Calculated properties

At the r2SCAN level, ordered Mg0.8Zn0.2Ti3N4 (P4/m, no. 83) shows a total magnetic moment per atom of 0.00 μ_B/atom.
At the HSE06 level, ordered Mg0.5Cd2.5As2 (I4_1/a, no. 88) shows a theoretical energy band gap of 0.44 eV.
At the HSE06 level, delafossite CuRhO2 (temperature: 300) shows a HSE06 lattice thermal conductivity κ_lat in the c direction at 300 K from the phonon Boltzmann equation of 101.82 W m-1 K-1.
At the r2SCAN+rVV10 level, the (001) face of Y5Ru2Bi (I4/mcm, no. 140) shows a WF of 3.77 eV.